Q: What does vdW-DF3-opt1 give for SiC3N4 in Pm (remark: doubtful: it includes the strain energy of another functional's geometry)?
A: The ΔH_mix relative to CN (Pnnm) and SiN (Pnnm) is 221.2 meV atom⁻¹.